Calculated properties

| Compound | Symmetry | Case | Method | Lowest optical-branch frequency at the BZ center (negative for an imaginary mode) [cm^-1] |
|---|---|---|---|---|
| SnGeSTe | R3m | -3.6% biaxial strain in the (0001) plane | DFT-PBEsol | 71.17 |